crystal & symmetry & theory & result & experimental value \\
\hline
Sn$_5$Si & R$\bar{3}$m, no. 166 & r2SCAN meta-GGA & crystallographic density D$_x$ 6.73 g/cc; formation energy with respect to competing phases 279 meV per atom; cohesive energy (E$_{coh}$) 3.22 eV atom⁻¹; total density of states (TDOS) at E$_F$ 0.43 per eV per atom & - \\
HfGa$_2$O$_5$ & P2/m, no. 10 & r2SCAN meta-GGA & crystallographic density D$_x$ 6.94 g/cc; formation energy with respect to competing phases 42 meV per atom; cohesive energy (E$_{coh}$) 5.97 eV atom⁻¹ & - \\
CsMn2P2 & I4/mmm & r2SCAN meta-GGA & crystallographic density D$_x$ 4.16 g/cc; formation energy with respect to competing phases -27 meV per atom; cohesive energy (E$_{coh}$) 3.46 eV atom⁻¹; total density of states (TDOS) at E$_F$ 0.76 per eV per atom & - \\
Co$_2$OBr$_2$ & Fddd, no. 70 & r²SCAN+rVV10 & crystallographic density D$_x$ 5.64 g/cc; formation energy with respect to competing phases 161 meV per atom; cohesive energy (E$_{coh}$) 3.84 eV atom⁻¹ & - \\
Fe3GaSn2 & P6/mmm & r2SCAN meta-GGA & crystallographic density D$_x$ 7.66 g/cc; formation energy with respect to competing phases 86 meV per atom; cohesive energy (E$_{coh}$) 3.89 eV atom⁻¹; total density of states (TDOS) at E$_F$ 0.31 per eV per atom & - \\
ThHgTe$_2$ & Fm$\bar{3}$m, no. 225 & r²SCAN+rVV10 & crystallographic density D$_x$ 9.91 g/cc; formation energy with respect to competing phases 167 meV per atom; cohesive energy (E$_{coh}$) 3.89 eV atom⁻¹ & - \\
SnSr$_2$C$_3$ & Pmmm, no. 47 & r²SCAN+rVV10 & crystallographic density D$_x$ 4.43 g/cc; formation energy with respect to competing phases 283 meV per atom; cohesive energy (E$_{coh}$) 5.18 eV atom⁻¹; total density of states (TDOS) at E$_F$ 0.23 per eV per atom & - \\
Zr3Nb2PtSn2 & I4/m & r2SCAN meta-GGA & crystallographic density D$_x$ 9.11 g/cc; formation energy with respect to competing phases 156 meV per atom; cohesive energy (E$_{coh}$) 5.77 eV atom⁻¹; total density of states (TDOS) at E$_F$ 0.87 per eV per atom & - \\
Mo$_4$TaC & P4/nmm, no. 129 & r2SCAN meta-GGA & crystallographic density D$_x$ 11.25 g/cc; formation energy with respect to competing phases -8 meV per atom; cohesive energy (E$_{coh}$) 6.59 eV atom⁻¹; total density of states (TDOS) at E$_F$ 0.38 per eV per atom & - \\
rutile NbO2 & P42/mnm & r2SCAN meta-GGA & crystallographic density D$_x$ 5.87 g/cc; formation energy with respect to competing phases 51 meV per atom; cohesive energy (E$_{coh}$) 6.78 eV atom⁻¹; total density of states (TDOS) at E$_F$ 0.48 per eV per atom & density 5.9 g/cm³ (rutile type); NbO2 (tetragonal, I41/a): cohesive energy 6.9272 eV per atom (0 K) \\
Mg2SbI & I-42d & r²SCAN+rVV10 & crystallographic density D$_x$ 3.47 g/cc; formation energy with respect to competing phases 148 meV per atom; cohesive energy (E$_{coh}$) 2.59 eV atom⁻¹ & - \\
Ba$_3$CS & C2, no. 5 & r2SCAN meta-GGA & crystallographic density D$_x$ 3.75 g/cc; formation energy with respect to competing phases 12 meV per atom; cohesive energy (E$_{coh}$) 4.34 eV atom⁻¹; total density of states (TDOS) at E$_F$ 0.29 per eV per atom & - \\